First-principles data

β-GaN, point defect Au$_{Ga}$, site fraction 1/16 / DFT-PBEsol / M$_{tot}$ per cell 2 μ_B / maximum atom-resolved spin moment 0.516 μ_B
BaYPt$_{2}$ (space group P4/mmm, no. 123), (110)-oriented surface, 10.1 Å thick film / hybrid DFT (HSE06) / calculated E$_{gap}$ 0.00 eV
Ca$_{2}$Ta$_{25}$C$_{27}$ (space group R$\bar{3}$m, no. 166), far configuration / GAM / density of states within about 0.4 eV of the Fermi energy 0.294 states/eV per atom
GdTl9Te6 (space group I4/m), Hg substituting for Tl (9-fold site), 1 in 18 / DFT-PBEsol / energy of substitution 0.64 eV